First-principles data

(111) surface of copper carrying 1.1 H per nm² on the terrace, etch step *Cu + *H → CuH(g) (the Cu is an adatom, and takes H from the terrace), 0.88 nm² surface cell; transition-state theory on rev-vdW-DF2//r2SCAN+rVV10 (remark: not checked against measurements; a higher saddle may lie on the way; the products lie above the transition state); log10(k/s⁻¹) for barrier crossing at 25 °C: 8.8; log10(k/s⁻¹) for barrier crossing at 250 °C: 10.3; log10(k/s⁻¹) for barrier crossing at 600 °C: 11.1
amorphous SiO2 with 4.1 OH per nm², carrying the product of O-H* + Mo(C6H6)2 → O-Mo(C6H6)(C6H6·H)*, reaction Mo(C6H6)(C6H6·H)* + H2 → MoH(C6H6)* + C6H6·H2, A = 1.45 nm², P = 10 Pa; transition-state theory on ωB97M-V//r2SCAN+rVV10 (remark: not checked against measurements; a lower path may exist; one patch of a glass that a learned potential made; the precursor's own reaction is doubtful; the saddle covers only part of the step; the slab has a lower form); common logarithm of the forward reaction rate coefficient (per second, from the adsorbed state) at 250 °C: 1.6